- amorphous InGaZnO4 of low density (5.53 g/cm³), Ga atom (bonded to 4 O; 3.36 Å from the defect) at interstitial H (charge -1; as H on metal; nearest metals Zn at 1.7 Å, In at 1.9 Å, Ga at 3.1 Å, Ga at 3.4 Å and Zn at 3.4 Å): DFT-r2SCAN (remark: not checked against measurements; a learned potential made the glass; usually not the lowest form at this charge; without the cell's charged background, about 0.2 eV higher per unit of positive charge; with the core hole its sign may differ) initial-state gallium 1s core-electron binding energy minus its mean value in the film without defects -0.07 eV, initial-state chemical shift of the Ga 1s XPS binding energy from the same atom's defect-free value -0.20 eV